First-principles data

Task: estimate the PBEsol result for Zn3SnSe2Te2 (#38).
Answer: formation energy -0.39 eV/atom